Within DFT-PBEsol, hexagonal V3Sb2Se3 (space group No. 189) is found to have an atomic volume of 19.5 Å³ per atom. monoclinic ScV5Ge5 (space group No. 12) was studied in DFT-PBE, where its largest single-site spin moment (m_max) equals 0.010 μB.